First-principles data

Pr2Fe2O3Se2 (I4/mmm) (-3% biaxial strain in the (001) plane) was studied in HSE06, where its net moment equals 1.33 μB per atom. tetragonal WO3 (#130) (+1.5% axial strain in the [001] direction) was studied in r2SCAN, where its median energy of the optical transitions equals 5.230 eV, its energy relative to the unstrained cell equals 1.215 meV/atom and its uniaxial stress, positive in tension equals 2.110 GPa. ZnHgV2O7 (#5) (C2 configuration, 33% heteroatomic pairs) was studied in PET-MAD-S 1.6 (machine-learned potential), where its volume equals 13.5 Å³ per atom. Experimentally, FeRh (CsCl-type, Pm-3m) has a saturation moment per atom of 1.85 μB (polycrystal, 52.0 at.% Rh; high-temperature ferromagnetic phase, extrapolated to 0 K, magnetization). FeRh (#51) was studied in LDA (remark: not the ground state), where its net moment equals 0.75 μB per atom.